bare Cu(111) versus amorphous Al2O3 with 7.2 OH per nm², initial uptake of isopropoxodimethylaluminium after the inhibitor acetic acid (100 Pa; a full layer wherever it stays), precursor at 10 Pa
functional: transition-state theory on optB88-vdW//r2SCAN+rVV10 (no better than guessing on published processes)
remark: r2SCAN+rVV10 missed its lab check on sticking probabilities; first steps on ideal surfaces, not a film's selectivity; one patch of a glass that a learned potential made; the limits are for a further step that takes 1 s or no time; the slab has a lower form; this approach missed its lab check on selectivity; uptake on Al2O3 may be too low; uptake on Cu(111) is rough
log10 uptake-rate ratio, Cu(111) over Al$_2$O$_3$, at 150 °C (lower bound): 15.3
upper bound on log10 of the uptake-rate ratio, Cu(111) to Al$_2$O$_3$, at 150 °C: 16.4